Computed values

| crystal | symmetry | system | functional | remark | formation energy [eV] |
|---|---|---|---|---|---|
| Hf3Pd4Ge2Si2 | C2/m | neutral palladium vacancy, 33-atom cell, from the pure elements | DFT (PBEsol) | - | 2.0 |
| Zr4MoIn3 | P4/mmm | neutral In vacancy (12-fold site), 32-atom cell, from the pure elements | PET-OMat-S (machine-learned potential) | - | 2.0 |
| Au6AgSn | P-6m2 | neutral hydrogen interstitial, 24-atom cell, from the pure elements | PET-MAD-S 1.6 (machine-learned potential) | - | 0.8 |
| SrCuGaSi2 | I-4m2 | neutral carbon interstitial, 25-atom cell, from the pure elements | hybrid DFT (HSE06) | doubtful: it includes the strain energy of another functional's geometry | 2.6 |
| Ca2IrCuN | P4/mmm | neutral nitrogen vacancy, 30-atom cell, from the pure elements | PET-OMat-S (machine-learned potential) | - | 2.9 |
| AgSe2O5 | P-1 | neutral Se vacancy (site 2 of 2), 32-atom cell, from the pure elements | MACE-MPA-0+D3(BJ) (machine-learned potential) | doubtful: it relaxed to a cell whose proportions differ from the given one's by over 8% | 3.4 |
| Cu3Ga3Se2Te4 | Cc | neutral tellurium vacancy (site 4 of 4), 24-atom cell, from the pure elements | optB88-vdW | doubtful: it includes the strain energy of another functional's geometry | 1.7 |
| Mg8ScPt6 | R-3 | neutral Pt vacancy, 30-atom cell, from the pure elements | DFT (PBEsol) | - | 1.8 |